crystal & space group & theory & remark & result \\
\hline
C3Mo2Nb3Ti & R3 & MACE-MPA-0 (machine-learned potential) & - & elastic tensor component C44 54.03 GPa; Voigt-Reuss-Hill Poisson ratio ν_VRH 0.350; vL (polycrystal) 6.617 km/s; transverse wave speed cT in a polycrystalline solid 3.175 km/s; θD^el 449.3 K \\
AlInS3 & R3m & PET-OMat-S+D3(BJ) (machine-learned potential) & - & elastic tensor component C44 11.89 GPa; Voigt-Reuss-Hill Poisson ratio ν_VRH 0.294 \\
InGa4Sb2As3 & R3m & DFT-PBEsol & - & elastic tensor component C44 27.24 GPa; Voigt-Reuss-Hill Poisson ratio ν_VRH 0.279; Vickers hardness (empirical model) 4.428 GPa; vL (polycrystal) 4.175 km/s; transverse wave speed cT in a polycrystalline solid 2.313 km/s; θD^el 258.6 K \\
AlOSc2Ti & P4/mmm & SevenNet-0 (machine-learned potential) & doubtful: it relaxed to a cell whose proportions differ from the given one's by over 8% & elastic tensor component C44 46.97 GPa; Voigt-Reuss-Hill Poisson ratio ν_VRH 0.263; vL (polycrystal) 6.654 km/s; transverse wave speed cT in a polycrystalline solid 3.774 km/s; θD^el 495.9 K \\
Rh3SiZr2 & R-3m & PET-OMat-S (machine-learned potential) & - & elastic tensor component C44 46.21 GPa; Voigt-Reuss-Hill Poisson ratio ν_VRH 0.311; vL (polycrystal) 5.609 km/s; transverse wave speed cT in a polycrystalline solid 2.937 km/s; θD^el 386.9 K \\
CdHg2Te4Zn & P3m1 & PET-OMat-S+D3(BJ) (machine-learned potential) & - & elastic tensor component C44 11.58 GPa; Voigt-Reuss-Hill Poisson ratio ν_VRH 0.353; vL (polycrystal) 2.929 km/s; transverse wave speed cT in a polycrystalline solid 1.395 km/s; θD^el 145.2 K \\
GeO6Sc2Zn & R3 & SevenNet-l3i5 (machine-learned potential) & - & elastic tensor component C44 56.92 GPa; Voigt-Reuss-Hill Poisson ratio ν_VRH 0.259; vL (polycrystal) 6.604 km/s; transverse wave speed cT in a polycrystalline solid 3.765 km/s; θD^el 550.3 K \\
MgNiCuZn & F-43m & hybrid DFT (HSE06) & - & elastic tensor component C44 76.25 GPa; Voigt-Reuss-Hill Poisson ratio ν_VRH 0.343 \\
AsCs2Mg2Sb & P4mm & PET-MAD-S 1.6 (machine-learned potential) & - & elastic tensor component C44 12.48 GPa; Voigt-Reuss-Hill Poisson ratio ν_VRH 0.201; vL (polycrystal) 3.093 km/s; transverse wave speed cT in a polycrystalline solid 1.892 km/s; θD^el 193.1 K \\
Ag2BiBr6Na & R3 & DFT-PBEsol & - & elastic tensor component C44 6.34 GPa; Voigt-Reuss-Hill Poisson ratio ν_VRH 0.404; vL (polycrystal) 2.606 km/s; transverse wave speed cT in a polycrystalline solid 1.044 km/s; θD^el 114.5 K \\
CaLuS2 & P4/mmm & PET-OMAD-S (machine-learned potential) & - & elastic tensor component C44 26.15 GPa; Voigt-Reuss-Hill Poisson ratio ν_VRH 0.288; vL (polycrystal) 4.632 km/s; transverse wave speed cT in a polycrystalline solid 2.528 km/s; θD^el 308.0 K \\
RuTa3 & Fm-3m & DFT (r2SCAN) & - & elastic tensor component C44 71.57 GPa; Voigt-Reuss-Hill Poisson ratio ν_VRH 0.341; vL (polycrystal) 4.682 km/s; transverse wave speed cT in a polycrystalline solid 2.298 km/s; θD^el 300.7 K \\
BrF2Rb & R-3m & DFT-PBEsol & - & elastic tensor component C44 -0.85 GPa \\
Ag4CoNi & P4/mmm & EAM (force field) & - & elastic tensor component C44 62.11 GPa; Voigt-Reuss-Hill Poisson ratio ν_VRH 0.342; vL (polycrystal) 4.237 km/s; transverse wave speed cT in a polycrystalline solid 2.076 km/s; θD^el 279.5 K \\
Ru3Al5 & P4mm & PET-OMat-S (machine-learned potential) & - & elastic tensor component C44 15.02 GPa; Voigt-Reuss-Hill Poisson ratio ν_VRH 0.372; vL (polycrystal) 5.322 km/s; transverse wave speed cT in a polycrystalline solid 2.406 km/s; θD^el 328.1 K \\
AlKO4Si & I-4 & PET-MAD-S 1.6 (machine-learned potential) & - & elastic tensor component C44 1.71 GPa; Voigt-Reuss-Hill Poisson ratio ν_VRH 0.394 \\
CaMgGe & F-43m & DFT-PBEsol & - & elastic tensor component C44 25.50 GPa; Voigt-Reuss-Hill Poisson ratio ν_VRH 0.217; vL (polycrystal) 5.319 km/s; transverse wave speed cT in a polycrystalline solid 3.196 km/s; θD^el 359.1 K \\
HfS4Sr2 & I4/mmm & MACE-MPA-0 (machine-learned potential) & - & elastic tensor component C44 26.24 GPa; Voigt-Reuss-Hill Poisson ratio ν_VRH 0.296; vL (polycrystal) 4.894 km/s; transverse wave speed cT in a polycrystalline solid 2.634 km/s; θD^el 296.3 K \\
AsTe2Tl & R3m & MACE-MPA-0 (machine-learned potential) & - & elastic tensor component C44 14.50 GPa; Voigt-Reuss-Hill Poisson ratio ν_VRH 0.300; vL (polycrystal) 2.536 km/s; transverse wave speed cT in a polycrystalline solid 1.357 km/s; θD^el 142.6 K \\
GePtZr & F-43m & DFT-PBEsol & - & elastic tensor component C44 78.92 GPa; Voigt-Reuss-Hill Poisson ratio ν_VRH 0.321; vL (polycrystal) 4.878 km/s; transverse wave speed cT in a polycrystalline solid 2.506 km/s; θD^el 312.2 K \\
Al2Y3Zn & P4/mmm & PET-MAD-S 1.6 (machine-learned potential) & - & elastic tensor component C44 53.33 GPa; Voigt-Reuss-Hill Poisson ratio ν_VRH 0.249; vL (polycrystal) 4.929 km/s; transverse wave speed cT in a polycrystalline solid 2.849 km/s; θD^el 330.1 K \\
Au2SrZr & P4/mmm & PET-OMat-S (machine-learned potential) & - & elastic tensor component C44 21.89 GPa; Voigt-Reuss-Hill Poisson ratio ν_VRH 0.334; vL (polycrystal) 3.112 km/s; transverse wave speed cT in a polycrystalline solid 1.554 km/s; θD^el 180.1 K \\
Sc4PdHg & P4/mmm & SevenNet-l3i5 (machine-learned potential) & - & elastic tensor component C44 20.61 GPa; Voigt-Reuss-Hill Poisson ratio ν_VRH 0.384; vL (polycrystal) 3.685 km/s; transverse wave speed cT in a polycrystalline solid 1.598 km/s; θD^el 193.8 K \\
CaAuB & P-6m2 & PET-OMat-S (machine-learned potential) & - & elastic tensor component C44 38.59 GPa; Voigt-Reuss-Hill Poisson ratio ν_VRH 0.346; vL (polycrystal) 3.996 km/s; transverse wave speed cT in a polycrystalline solid 1.937 km/s; θD^el 246.1 K \\